Computed values

RaFe2Bi2 [I4/mmm] was studied in HSE06 hybrid DFT (remark: doubtful: it includes the strain energy of another functional's geometry), where its formation energy equals -0.1 eV per atom.
Cd2Fe2Ge2N [C2/m] was studied in DFT (PBEsol), where its ρ_calc equals 7.746 g cm⁻³, its average nearest-neighbor distance equals 2.159 Å, its lattice parameter along the a axis equals 9.847 Å, its lattice constant b equals 4.102 Å, its lattice parameter c equals 6.719 Å and its cell angle beta (conventional cell) equals 128.5 °.